Calculated properties

Q: What does DFT-HSE06 give for Zr$_3$TiNi$_4$Ge$_4$ (#215)?
A: The Debye temperature from elastic constants is 463.5 K.

Q: What does DFT-r2SCAN give for KScO2 (P63/mmc)?
A: The computed band gap is 4.30 eV.

Task: estimate the PBEsol+DMFT result for $\mathrm{V_{Cu}}$[0] in Cu$_2$InO$_4$ (#88) (28 atoms per supercell).
Answer: maximum long-time d-shell magnetic moment in the paramagnetic phase 0.417 μB and max. instantaneous d moment 0.855 μB

Q: What does MS-B86bl give for RhCoZnSn (#216) (remark: doubtful: it includes the strain energy of another functional's geometry)?
A: The E$_f$ is -0.27 eV atom⁻¹.

Q: What does MS2 give for $\mathrm{Pt_{Ir}}$ in LaHf$_2$Ir$_2$ (#139) (25% Pt substitution)?
A: The density of states N(E) averaged over approximately E$_F$ ± 0.4 eV is 0.723 states/eV per atom.

Task: estimate the TM result for Ga on the Cd site in double perovskite Ba2CdO6W (Fm-3m, #225) (1 in 4).
Answer: computed largest energy gap near the Fermi level 2.908 eV and computed energy gap between occupied and unoccupied states 0.000 eV

Task: estimate the DFT-HSE06 result for the (101) surface of NbPt3Al2 (P4/mmm) (10.9 Å film).
Answer: workfunction 4.50 eV

Q: What does DFT-PBEsol give for Pd2Ge3 (Pnma)?
A: The cell volume per atom is 16.8 Å³ per atom.

Q: What does HSEsol give for $\mathrm{Te_{Hf}}$[0] in HfZrCTe (#186) (32 atoms per supercell)?
A: The density of states N(E) averaged over approximately E$_F$ ± 0.4 eV is 0.227 states/eV per atom.

Q: What does DFT (LDA) give for the SnPo (110) surface (#216) (7.6 Å slab)?
A: The surface energy is 0.19 J m⁻².

Task: estimate the DFT-r2SCAN result for $\mathrm{V_{Ge}}$[0] (next to 1 C) in Ge$_3$SiC (#12) (relative to the pure elements, supercell of 30 atoms).
Answer: defect formation energy 1.65 eV

Q: What does DFT-PBEsol give for $\mathrm{Vac_{Mn}}$[0] in VMoMnFeAl (#160) (relative to the pure elements, supercell of 35 atoms)?
A: The defect formation energy is 2.22 eV.

Task: estimate the HSE12s result for Ti$_3$Pd$_3$Ge$_2$Si (#189) (remark: doubtful: the average over energy may be far from the value at the Fermi level itself, and can even change the other way).
Answer: density of states N(E) averaged over approximately E$_F$ ± 0.4 eV 0.368 states/eV per atom

Q: What does DFT-r2SCAN give for $\mathrm{V_{Al}}$[0] (12-fold site) in TiPtAl$_5$ (#123) (28 atoms per supercell)?
A: The mean outward NN displacement Δr around the defect is -0.041 Å and the largest host-atom relaxation distance is 0.155 Å.

Task: estimate the DFT-r2SCAN result for Na2C2PN (Pmm2).
Answer: crystallographic density D$_x$ 1.635 g/cc, avg. NN distance r$_{NN}$ 1.795 Å, mean shortest distance from N to any other atom 1.175 Å and mean shortest distance from P to any other atom 1.571 Å

Task: estimate the SG4 result for the PdTl$_2$Br$_2$Cl$_4$ (100) surface (#139) (6.9 Å slab).
Answer: E$_{vac}$ − E$_{CBM}$ 5.81 eV

Q: What does PBEsol+DMFT give for $\mathrm{Zr_{In}}$ in D019 Ti$_3$In (25% Zr substitution)?
A: The maximum long-time d-shell magnetic moment in the paramagnetic phase is 0.220 μB and the max. instantaneous d moment is 1.691 μB.

Q: What does r2SCAN+rVV10 give for an ultrathin sheet of MnAlTe$_4$ (#10) (number of layers: 1)?
A: The cleaving energy is 0.38 J m⁻².

Task: estimate the PET-OMAD-S (machine-learned potential) result for $\mathrm{Sn_{i}}$[0] in Sn$_3$Ge$_5$Se$_3$Te$_5$ (#6) (relative to the pure elements, supercell of 32 atoms).
Answer: defect formation energy 0.79 eV

Q: What does DFT-HSE06 give for the CaAgGa$_4$ (110) surface (#12) (5.1 Å slab) (remark: doubtful: it includes the strain energy of another functional's geometry)?
A: The surface energy is 0.65 J m⁻².

Task: estimate the vdW-DF result for $\mathrm{Sb_{As}}$ in MgPt$_5$As (#123) (substituted fraction x = 1/4).
Answer: density of states N(E) averaged over approximately E$_F$ ± 0.4 eV 0.451 states/eV per atom

Q: What does DFT-HSE06 give for $\mathrm{Ag_{Zn}}$ (site 2 of 3) in Ca$_2$Pt$_3$PdZn$_4$ (#21) (substituted fraction x = 1/12)?
A: The substitution energy is 0.89 eV.

Task: estimate the MACE-MPA-0 (machine-learned potential) result for the Co$_3$PtCu$_3$ (11-20) surface (#160) (3.8 Å slab).
Answer: surface energy 1.84 J m⁻²

Q: What does DFT (LDA) give for the Mg$_2$Au$_2$Ag$_3$ (100) surface (#12) (8.8 Å slab) (remark: doubtful: it includes the strain energy of another functional's geometry)?
A: The surface energy is 1.32 J m⁻².

Q: What does DFT-r2SCAN give for $\mathrm{Pd_{Ag}}$ in Ag$_2$Hg$_7$P$_8$Br$_6$ (#12) (substituted fraction x = 1/4)?
A: The cell length a is 12.87 Å, the length of lattice vector b is 11.03 Å, the c is 8.172 Å, the mean distance between the dopant and its 2 nearest neighbours is 2.402 Å and the per-atom volume change ΔV/V$_0$ is -0.313 %.

Q: What does BEEF-vdW give for the (010) surface of Pb5CdS6 (C2/m) (12.3 Å film)?
A: The IP is 4.86 eV.

Task: estimate the DFT-PBEsol result for vanadium on the silicon site (site 1 of 3) in SiGe (#186) (substituted fraction x = 1/18) (remark: doubtful: the moment doesn't fit the electron count, so bands are partly filled on this k-mesh).
Answer: net spin magnetization integrated over the cell 1.454 μB and maximum local spin moment 1.460 μB

Task: estimate the r2SCANh result for $\mathrm{V_{Zn}}$[0] in layered perovskite K$_2$ZnF$_4$ (35 atoms per supercell).
Answer: computed largest energy gap near the Fermi level 6.260 eV, computed energy gap between occupied and unoccupied states 0.000 eV, net spin magnetization integrated over the cell 2 μB and maximum local spin moment 0.146 μB

Q: What does DFT-r2SCAN give for the Cs$_3$Ag$_2$Cl$_3$Br$_2$ (100) surface (#139) (5.1 Å slab)?
A: The surface energy is 0.14 J m⁻².

Task: estimate the DFT-HSE06 result for the GaMoO$_4$F (100) surface (#129) (13.6 Å slab).
Answer: IP 9.22 eV

Task: estimate the mTASK result for the BaAg$_3$Sn (100) surface (#107) (5.0 Å slab).
Answer: workfunction 2.57 eV

Q: What does DFT-PBEsol give for IrRhCo2 (I-4m2) (remark: without LO-TO splitting)?
A: The highest-frequency Γ mode without LO–TO splitting is 246 cm^-1.